First-principles data

RuCoNi2Si8 in P4mm, #99 (-1% isotropic strain within the (001) plane) was studied in DFT (PBE), where its DOS within ~0.4 eV of EF equals 0.296 states/eV per atom, its energy relative to the unstrained structure equals 1.451 meV/atom and its average in-plane stress (tensile positive) equals -1.784 GPa.
BaMnPSb in I4/mmm, #139 was studied in DFT (PBEsol), where its mean atomic volume equals 24.9 Å³ per atom.
GeSi5N8 in Pm, #6 was studied in DFT (PBEsol), where its CBM effective mass equals 0.47 m₀.
InGaSb2 in P3m1 was studied in PET-OMat-S+D3(BJ) (machine-learned potential) (remark: without LO-TO splitting), where its top zone-centre optical mode equals 200 cm-1.
HfSn3S3Se5 in Pm, #6 (-0.75% isotropic strain within the (001) plane) was studied in SevenNet-0+D3(BJ) (machine-learned potential), where its energy relative to the unstrained structure equals 0.905 meV/atom and its average in-plane stress (tensile positive) equals -0.810 GPa.
Within MACE-MPA-0 (machine-learned potential), InSc2AlN4 in P-4m2, #115 is found to have a mean atomic volume of 13.8 Å³ per atom.
Within DFT (PBE), rock-salt ZrC in Fm-3m (+4.5% uniaxial strain along [001]) (remark: without LO-TO splitting) is found to have a top zone-centre optical mode of 435 cm-1. Experimentally, unstrained ZrC (Fm-3m) has a zone-centre TO phonon of 13 THz (zone-centre optical mode, TO and LO not distinguished).
Within PET-OMat-S (machine-learned potential), chalcopyrite lithium indium telluride is found to have a bulk elastic modulus of 23 GPa.